Calculated properties

Calculations on CdO (R3m, rhombohedral) with r2SCAN yield a mean on site force constant (Cd) of 143 N/m and a mean on site force constant (O) of 151 N/m.